First-principles data

Si substituting for Mo at the asymmetric 60° grain boundary (-9 3 4)/(-5 -1 20) in C11b MoSi2, lowest arrangement found, 3.32 antisite atoms per nm² by r²SCAN (remark: not checked against measurements; a lower structure may exist) → ⟨E_seg⟩ per antisite atom (bulk MoSi2 substitutional reference, negative if bound) -3.81 eV